Compound  Space group  Case  Functional  Average Fermi velocity [10⁵ m/s]
TiMoRu2  P4/mmm  -  DFT-LDA  4.186
Ag₂NiAu  P4/mmm  at 1.5 GPa  DFT (r2SCAN)  4.960
HfWCSi  R3m  -  DFT (PBEsol)  3.866
alpha-titanium  -  +4.5% shear strain between [0001] and [11-20]  DFT-LDA  2.477